compound, space group, case, theory, remark, result
α-cristobalite SiO2(101) slab bearing 4.9 single silanols (≡Si-OH) per square nanometer of surface, -, "band of the symmetric Si-O stretch of O bonded to C and Si (mixed with the skeletal bend at Si bonded to C and three O; the higher in wavenumber of 2 such; one mode per cell) at the reacting site after the step O-H* + SiPh(OMe)3 → O-SiPh(OMe)2* + MeOH, supercell cross-section 1.6 nm²", r²SCAN+rVV10, such values missed their lab check in r2SCAN+rVV10; the product may have lower forms, harmonic wavenumber 781 cm-1
monoclinic HfO2, P2_1/c, "carbon-for-oxygen substitution next to a scandium-for-hafnium substitution, charge +3, at a 3-fold site of O, C1 symmetry, local vibrational mode: the 3rd highest of 3", RPBE at r²SCAN's lattice, "its lab check passed, but had no case like this; may lie within the host's longitudinal optical band", harmonic wavenumber 804 cm-1
"Si(100)-(2×1) with coadsorbed NH2 and H (one pair per dimer, all NH2 along one edge of the dimer row)", -, "band of the rock of NH2 bonded to Hf and Si (one mode per cell) at the reacting site after the step N-H* + HfCl4 → N-HfCl3* + HCl, supercell cross-section 1.2 nm²", rev-vdW-DF2, the product may have lower forms, harmonic wavenumber 561 cm-1
β-Si3N4(0001) with 6.0 NH2 and 6.0 NH per nm², -, "band of the Si-N stretch of NH2 bonded to Si (mixed with the motion of the slab's own bonds; one mode per cell) at the reacting site before the step N-H* + SiMe3Cl → N-SiMe3* + HCl, 1.5 nm² cell", rev-vdW-DF2, such values missed their lab check in r2SCAN+rVV10, harmonic wavenumber 811 cm-1
zinc-blende Si0.5Ge0.5, F-43m, "silicon self-interstitial, an ordered alloy, charge +2, Td symmetry, local vibrational mode: the 2nd highest of 2 found about its light atoms, mostly of atoms other than the defect's Si, 3-fold degenerate, in a phonon gap", HSE06 at r²SCAN's lattice, "its lab check passed, but had no case like this; further local modes may be missing", "harmonic wavenumber (64-site cell, one k-point) 335 cm-1"